Relaxed structures from a DFT study of interstitial Zn at the Al core of the 30° Shockley partial in AlAs (F-43m)

They can include metastable forms and reference structures, such as a clean host or a free molecule. Learned potentials proposed many of the starting structures, and made any amorphous part.

The defect in the perfect supercell (Al288As288Zn, charge +1, net moment 1 μB), relaxed in r2SCAN:
577
Lattice="20.8685 -19.675 0 20.8685 19.675 0 0 0 16.0646" pbc="T T T"
As 20.869 -17.216 0
Al 23.189 -16.396 0
As 16.231 -13.938 0
As 23.188 -13.937 -0.001
Al 18.55 -13.118 0
Al 25.506 -13.119 0
As 11.594 -10.656 0.001
As 18.548 -10.659 0
As 25.507 -10.658 -0.002
Al 13.912 -9.837 0
Al 20.866 -9.839 0
Al 27.824 -9.841 0.002
As 13.912 -7.378 0
As 20.862 -7.38 0.001
Al 9.277 -6.558 0
Al 16.23 -6.559 0
Al 23.176 -6.558 0.003
Al 30.135 -6.531 0.009
As 9.276 -4.099 0
As 16.23 -4.1 0
As 23.183 -4.099 -0.001
As 30.124 -4.085 -0.001
Al 4.641 -3.279 0
Al 11.594 -3.281 0
Al 18.547 -3.281 0
Al 25.496 -3.275 0.002
Al 32.434 -3.28 0.009
As 4.639 -0.82 0
As 11.594 -0.821 0
As 18.549 -0.822 0
As 25.502 -0.818 -0.001
As 39.42 -0.82 0.001
Al 0.004 0.001 0
Al 6.958 -0.002 0
Al 13.912 -0.003 0
Al 20.866 -0.001 0
Al 27.817 0.007 0.002
Al 34.783 0.002 0.002
As 6.957 2.459 0
As 13.913 2.457 0.001
As 20.868 2.458 0.001
As 27.823 2.463 0
As 34.781 2.458 -0.001
Al 9.275 3.275 0
Al 16.232 3.274 0
Al 23.186 3.28 0.001
Al 30.139 3.289 0.004
Al 37.101 3.28 0
As 9.276 5.737 0
As 16.233 5.735 0.002
As 23.188 5.738 0.002
As 30.142 5.744 0.002
Al 11.593 6.554 -0.001
Al 18.552 6.555 0.003
Al 25.506 6.56 0.001
Al 32.462 6.561 0.001
As 18.552 9.016 0.004
As 25.507 9.018 0.002
Al 13.941 9.77 0.047
Al 20.873 9.837 0.004
Al 27.826 9.839 0.001
As 20.873 12.296 0.002
As 27.827 12.297 0
Al 16.304 13.112 0.048
Al 23.193 13.117 0
As 23.19 15.576 0.001
Al 18.554 16.398 0
As 14.05 12.199 0.232
Al 19.711 -16.395 2.008
As 19.71 -13.937 2.007
As 26.666 -13.937 2.007
Al 15.072 -13.116 2.008
Al 22.028 -13.118 2.007
As 15.071 -10.658 2.008
As 22.028 -10.658 2.007
As 28.985 -10.659 2.007
Al 10.434 -9.836 2.008
Al 17.389 -9.838 2.008
Al 24.345 -9.839 2.007
As 10.434 -7.378 2.008
As 17.388 -7.38 2.008
As 24.346 -7.379 2.005
As 31.308 -7.377 1.999
Al 12.753 -6.559 2.008
Al 19.704 -6.559 2.008
Al 26.662 -6.557 2.006
As 5.798 -4.099 2.008
As 12.753 -4.1 2.008
As 19.707 -4.1 2.008
As 26.659 -4.099 2.007
As 33.622 -4.104 1.999
Al 8.117 -3.28 2.008
Al 15.071 -3.281 2.008
Al 22.023 -3.278 2.008
Al 28.969 -3.269 2.018
Al 35.943 -3.277 2.007
As 1.162 -0.819 2.008
As 8.116 -0.821 2.008
As 15.071 -0.822 2.008
As 22.026 -0.82 2.008
As 28.981 -0.814 2.007
As 35.942 -0.82 2.008
Al 3.481 0 2.008
Al 10.435 -0.003 2.008
Al 17.39 -0.004 2.008
Al 24.341 0.003 2.008
Al 31.3 0.003 2.007
Al 38.263 0.002 2.009
As 3.479 2.459 2.008
As 10.434 2.457 2.008
As 17.391 2.455 2.008
As 24.345 2.461 2.009
As 31.303 2.459 2.005
As 38.26 2.459 2.008
Al 5.798 3.277 2.008
Al 12.752 3.274 2.008
Al 19.709 3.277 2.009
Al 26.662 3.283 2.009
Al 33.622 3.281 2.007
As 12.754 5.735 2.008
As 19.711 5.736 2.011
As 26.665 5.74 2.009
As 33.622 5.738 2.007
Al 15.084 6.524 2.027
Al 8.115 6.554 2.008
Al 22.029 6.557 2.01
Al 28.983 6.563 2.01
As 15.097 8.973 2.048
As 22.03 9.017 2.011
As 28.984 9.02 2.009
Al 10.433 9.834 2.006
Al 17.407 9.826 2.023
Al 24.35 9.838 2.01
As 17.441 12.288 2.048
As 24.351 12.297 2.009
Al 19.746 13.117 2.027
Al 26.669 13.118 2.008
As 19.713 15.576 2.008
Al 22.033 16.398 2.008
Al 33.626 -6.561 2.08
As 20.869 -17.216 4.016
Al 23.189 -16.397 4.016
As 16.232 -13.936 4.016
As 23.187 -13.937 4.015
Al 18.55 -13.117 4.015
Al 25.505 -13.119 4.015
As 11.594 -10.657 4.016
As 18.549 -10.658 4.015
As 25.505 -10.659 4.014
Al 13.912 -9.837 4.016
Al 20.867 -9.838 4.014
Al 27.821 -9.84 4.014
As 13.911 -7.379 4.016
As 20.867 -7.379 4.014
As 27.823 -7.38 4.013
Al 9.276 -6.558 4.016
Al 16.228 -6.559 4.015
Al 23.184 -6.558 4.013
Al 30.136 -6.557 4.008
As 9.275 -4.099 4.016
As 16.23 -4.1 4.016
As 23.183 -4.1 4.015
As 30.142 -4.098 4.012
As 37.102 -4.1 4.013
Al 4.641 -3.278 4.016
Al 11.594 -3.281 4.016
Al 18.547 -3.28 4.016
Al 25.497 -3.276 4.014
Al 32.458 -3.273 4.008
As 4.639 -0.819 4.016
As 11.593 -0.822 4.016
As 18.549 -0.821 4.017
As 25.503 -0.818 4.015
As 32.463 -0.818 4.013
As 39.42 -0.82 4.016
Al 0.004 0.001 4.016
Al 6.958 -0.001 4.016
Al 13.912 -0.004 4.016
Al 20.865 0 4.016
Al 27.818 0.007 4.015
Al 34.782 0.004 4.014
As 6.957 2.459 4.016
As 13.912 2.456 4.016
As 20.868 2.459 4.018
As 27.823 2.463 4.015
As 34.782 2.461 4.015
Al 9.275 3.275 4.016
Al 16.235 3.261 4.023
Al 23.185 3.28 4.017
Al 30.142 3.282 4.013
Al 37.101 3.281 4.015
As 9.276 5.737 4.016
As 16.243 5.716 4.031
As 23.187 5.739 4.019
As 30.143 5.74 4.015
Al 18.557 6.549 4.024
Al 11.594 6.552 4.015
Al 25.505 6.56 4.017
Al 32.462 6.56 4.015
As 11.595 9.016 4.013
As 18.562 9.009 4.028
As 25.507 9.019 4.018
Al 13.917 9.823 4.03
Al 20.88 9.834 4.024
Al 27.825 9.84 4.017
As 20.894 12.293 4.031
As 27.826 12.298 4.017
Al 16.246 13.117 4.03
Al 23.206 13.118 4.023
As 23.191 15.577 4.016
Al 18.556 16.397 4.016
As 13.928 12.286 4.059
Al 19.711 -16.395 6.023
As 19.709 -13.937 6.023
As 26.665 -13.938 6.023
Al 15.072 -13.115 6.023
Al 22.027 -13.118 6.023
As 15.071 -10.657 6.024
As 22.026 -10.659 6.022
As 28.983 -10.66 6.021
Al 10.435 -9.836 6.024
Al 17.389 -9.838 6.023
Al 24.342 -9.839 6.021
As 10.435 -7.378 6.024
As 17.388 -7.379 6.022
As 24.343 -7.379 6.021
As 31.302 -7.38 6.017
Al 12.753 -6.559 6.024
Al 19.704 -6.559 6.02
Al 26.657 -6.556 6.016
Al 33.616 -6.554 6.024
As 5.799 -4.098 6.024
As 12.753 -4.1 6.024
As 19.707 -4.1 6.023
As 26.661 -4.098 6.02
As 33.623 -4.097 6.017
Al 8.118 -3.28 6.024
Al 15.071 -3.281 6.024
Al 22.023 -3.278 6.022
Al 28.974 -3.272 6.014
Al 35.944 -3.274 6.017
As 1.161 -0.82 6.024
As 8.116 -0.821 6.024
As 15.071 -0.822 6.024
As 22.026 -0.82 6.024
As 28.981 -0.816 6.021
As 35.942 -0.818 6.022
Al 3.481 0 6.024
Al 10.435 -0.003 6.024
Al 17.39 -0.007 6.027
Al 24.341 0.003 6.022
Al 31.298 0.007 6.016
Al 38.263 0.003 6.022
As 3.479 2.459 6.024
As 10.434 2.457 6.024
As 17.393 2.451 6.032
As 24.345 2.46 6.024
As 31.302 2.463 6.021
As 38.26 2.46 6.023
Al 5.797 3.276 6.023
Al 12.753 3.273 6.024
Al 19.71 3.275 6.028
Al 26.662 3.283 6.023
Al 33.621 3.284 6.021
As 12.755 5.735 6.023
As 19.713 5.734 6.032
As 26.665 5.74 6.025
As 33.621 5.74 6.023
Al 15.077 6.542 6.029
Al 8.114 6.553 6.022
Al 22.031 6.556 6.029
Al 28.983 6.563 6.022
As 15.083 9.002 6.03
As 22.033 9.015 6.032
As 28.984 9.02 6.024
Al 10.431 9.832 6.017
Al 17.4 9.83 6.032
Al 24.352 9.837 6.029
As 17.409 12.292 6.031
As 24.355 12.296 6.032
Al 19.726 13.117 6.029
Al 26.672 13.118 6.028
As 19.713 15.575 6.023
Al 22.034 16.397 6.024
As 20.869 -17.216 8.031
Al 23.189 -16.397 8.031
As 16.231 -13.935 8.031
As 23.186 -13.938 8.031
Al 18.55 -13.117 8.031
Al 25.504 -13.12 8.03
As 11.594 -10.656 8.032
As 18.548 -10.658 8.031
As 25.502 -10.66 8.029
Al 13.913 -9.837 8.032
Al 20.866 -9.839 8.03
Al 27.817 -9.843 8.025
As 13.912 -7.378 8.032
As 20.86 -7.38 8.028
As 27.816 -7.381 8.027
Al 9.278 -6.558 8.033
Al 16.23 -6.559 8.031
Al 23.173 -6.558 8.023
Al 30.124 -6.551 8.007
As 9.276 -4.099 8.033
As 16.23 -4.1 8.032
As 23.183 -4.099 8.03
As 30.138 -4.095 8.023
As 37.104 -4.098 8.024
Al 4.641 -3.279 8.032
Al 11.594 -3.281 8.032
Al 18.548 -3.282 8.032
Al 25.497 -3.275 8.025
Al 32.449 -3.263 8.007
As 4.638 -0.82 8.032
As 11.594 -0.821 8.032
As 18.55 -0.824 8.035
As 25.502 -0.818 8.03
As 32.461 -0.81 8.027
As 39.421 -0.818 8.03
Al 0.005 0.001 8.031
Al 6.957 -0.002 8.032
Al 13.912 -0.004 8.032
Al 20.866 -0.002 8.033
Al 27.817 0.006 8.025
Al 34.782 0.009 8.025
As 6.956 2.458 8.031
As 13.913 2.456 8.032
As 20.869 2.457 8.035
As 27.823 2.463 8.031
As 34.781 2.464 8.03
Al 9.275 3.274 8.031
Al 16.232 3.273 8.037
Al 23.186 3.279 8.034
Al 30.138 3.292 8.024
Al 37.102 3.282 8.03
As 9.274 5.735 8.03
As 16.233 5.735 8.041
As 23.19 5.737 8.036
As 30.142 5.746 8.03
Al 11.593 6.548 8.03
Al 18.553 6.554 8.039
Al 25.507 6.559 8.034
Al 32.462 6.562 8.031
As 11.594 9.013 8.024
As 18.553 9.015 8.042
As 25.509 9.018 8.036
Al 13.918 9.807 8.032
Al 20.874 9.836 8.039
Al 27.827 9.839 8.034
As 13.95 12.27 7.987
As 20.872 12.295 8.041
As 27.829 12.297 8.035
Al 16.261 13.121 8.032
Al 23.193 13.117 8.037
As 23.19 15.576 8.032
Al 18.559 16.4 8.03
Al 33.647 -6.576 9.935
Al 19.712 -16.395 10.039
As 19.709 -13.937 10.04
As 26.663 -13.939 10.039
Al 15.073 -13.114 10.039
Al 22.027 -13.119 10.039
As 15.072 -10.656 10.04
As 22.024 -10.66 10.039
As 28.976 -10.662 10.035
Al 10.436 -9.836 10.041
Al 17.39 -9.837 10.04
Al 24.34 -9.842 10.036
As 10.436 -7.378 10.041
As 17.389 -7.379 10.04
As 24.325 -7.382 10.033
As 31.293 -7.384 10.029
Al 12.754 -6.559 10.04
Al 19.705 -6.56 10.039
Al 26.63 -6.554 10.014
As 5.798 -4.099 10.041
As 12.753 -4.1 10.04
As 19.707 -4.101 10.04
As 26.657 -4.098 10.037
As 33.624 -4.088 10.028
Al 8.117 -3.28 10.04
Al 15.071 -3.281 10.04
Al 22.023 -3.279 10.038
Al 28.966 -3.267 10.016
Al 35.958 -3.263 10.026
As 1.161 -0.82 10.04
As 8.116 -0.821 10.04
As 15.072 -0.821 10.041
As 22.026 -0.821 10.041
As 28.98 -0.813 10.037
As 35.941 -0.811 10.035
Al 3.481 -0.001 10.04
Al 10.435 -0.003 10.04
Al 17.39 -0.004 10.042
Al 24.342 0.002 10.039
Al 31.287 0.032 10.015
Al 38.267 0.005 10.038
As 3.478 2.458 10.04
As 10.434 2.458 10.04
As 17.392 2.456 10.044
As 24.346 2.46 10.041
As 31.299 2.48 10.033
As 38.26 2.462 10.039
Al 5.797 3.275 10.039
Al 12.754 3.272 10.04
Al 19.71 3.276 10.043
Al 26.663 3.283 10.039
Al 33.623 3.287 10.037
As 12.755 5.734 10.038
As 19.712 5.736 10.045
As 26.666 5.74 10.042
As 33.622 5.743 10.039
Al 8.113 6.548 10.038
Al 15.073 6.552 10.048
Al 22.03 6.557 10.044
Al 28.984 6.562 10.04
As 22.031 9.016 10.045
As 28.985 9.019 10.042
Al 10.425 9.815 10.026
Al 17.396 9.833 10.049
Al 24.35 9.837 10.043
As 24.35 12.296 10.044
Al 19.715 13.117 10.048
Al 26.669 13.117 10.042
As 19.714 15.575 10.038
Al 22.035 16.396 10.04
As 15.072 9.02 10.052
As 17.389 12.295 10.053
As 20.868 -17.216 12.048
Al 23.188 -16.399 12.048
As 16.233 -13.932 12.048
As 23.184 -13.94 12.048
Al 18.552 -13.115 12.048
Al 25.501 -13.126 12.047
As 11.594 -10.656 12.049
As 18.549 -10.657 12.048
As 25.494 -10.667 12.047
Al 27.81 -9.865 12.046
Al 13.913 -9.837 12.048
Al 20.867 -9.839 12.048
As 13.912 -7.378 12.048
As 20.864 -7.38 12.048
As 27.74 -7.403 12.04
Al 9.277 -6.558 12.049
Al 16.23 -6.559 12.048
Al 23.178 -6.557 12.047
Al 30.017 -6.582 12.012
As 9.276 -4.099 12.048
As 16.23 -4.1 12.048
As 23.182 -4.099 12.047
As 30.133 -4.092 12.044
As 37.111 -4.086 12.033
Al 4.641 -3.28 12.049
Al 11.594 -3.281 12.048
Al 18.548 -3.281 12.048
Al 25.495 -3.274 12.045
Al 32.442 -3.155 12.012
As 4.638 -0.82 12.048
As 11.594 -0.821 12.048
As 18.55 -0.822 12.049
As 25.503 -0.818 12.047
As 39.42 -0.816 12.048
As 32.457 -0.734 12.04
Al 0.005 0.002 12.048
Al 6.957 -0.003 12.048
Al 13.912 -0.003 12.049
Al 20.866 -0.001 12.049
Al 27.816 0.008 12.045
Al 34.802 0.022 12.046
As 6.955 2.458 12.048
As 13.913 2.457 12.049
As 27.823 2.464 12.048
As 34.785 2.473 12.047
Al 9.274 3.272 12.048
Al 23.186 3.28 12.049
Al 30.139 3.288 12.048
Al 37.106 3.287 12.048
As 9.272 5.734 12.047
As 30.143 5.743 12.049
Al 11.592 6.536 12.047
Al 25.507 6.559 12.05
Al 32.463 6.561 12.048
As 11.585 9.003 12.032
Al 27.826 9.839 12.05
As 27.827 12.297 12.05
As 23.189 15.576 12.049
Al 18.57 16.404 12.047
As 20.869 2.458 12.05
Al 16.232 3.274 12.051
As 16.234 5.735 12.053
As 23.189 5.738 12.051
Al 18.553 6.554 12.053
As 18.553 9.015 12.055
As 25.508 9.018 12.051
Al 13.893 9.814 12.055
Al 20.874 9.835 12.053
As 13.901 12.305 12.051
As 20.872 12.295 12.053
Al 16.246 13.143 12.055
Al 23.193 13.117 12.051
Al 32.667 -5.886 12.427
As 31.301 -7.37 14.042
As 33.613 -4.1 14.042
Al 35.965 -3.282 14.038
Al 10.445 9.815 14.038
Al 19.71 -16.397 14.057
As 19.708 -13.939 14.056
As 26.667 -13.935 14.056
Al 15.073 -13.114 14.057
Al 22.026 -13.12 14.057
As 15.072 -10.657 14.057
As 22.025 -10.66 14.056
As 28.988 -10.652 14.056
Al 10.435 -9.836 14.057
Al 17.39 -9.838 14.056
Al 24.341 -9.842 14.058
As 10.435 -7.378 14.057
As 17.389 -7.379 14.056
As 24.331 -7.381 14.059
Al 12.754 -6.559 14.056
Al 19.705 -6.559 14.056
Al 26.638 -6.554 14.072
As 5.798 -4.099 14.057
As 12.753 -4.1 14.056
As 19.707 -4.101 14.056
As 26.655 -4.098 14.053
Al 8.117 -3.28 14.056
Al 15.071 -3.281 14.056
Al 22.023 -3.278 14.056
Al 28.961 -3.263 14.061
As 1.161 -0.82 14.057
As 8.116 -0.82 14.056
As 15.072 -0.821 14.056
As 22.026 -0.82 14.056
As 28.979 -0.811 14.054
As 35.937 -0.826 14.056
Al 3.481 0 14.057
Al 10.435 -0.003 14.056
Al 17.39 -0.004 14.057
Al 24.342 0.003 14.056
Al 31.289 0.023 14.072
Al 38.263 -0.001 14.057
As 3.479 2.46 14.056
As 10.435 2.458 14.056
As 17.392 2.456 14.058
As 24.346 2.46 14.057
As 31.3 2.474 14.059
As 38.258 2.457 14.056
Al 5.799 3.277 14.056
Al 12.754 3.273 14.057
Al 19.709 3.277 14.058
Al 26.662 3.283 14.057
Al 33.623 3.286 14.058
As 12.754 5.736 14.058
As 19.711 5.737 14.06
As 26.666 5.74 14.058
As 33.622 5.742 14.057
Al 8.117 6.554 14.057
Al 15.073 6.553 14.058
Al 22.03 6.557 14.059
Al 28.983 6.562 14.057
As 15.07 9.021 14.062
As 22.03 9.017 14.06
As 28.985 9.02 14.058
Al 17.395 9.834 14.061
Al 24.35 9.837 14.059
As 17.387 12.297 14.062
As 24.35 12.296 14.058
Al 19.714 13.117 14.058
Al 26.669 13.117 14.057
As 19.712 15.576 14.058
Al 22.034 16.397 14.058
Zn 33.838 -6.708 14.409
As 27.829 -7.379 16.059
As 37.097 -4.105 16.062
As 32.464 -0.824 16.06
As 11.598 9.023 16.061
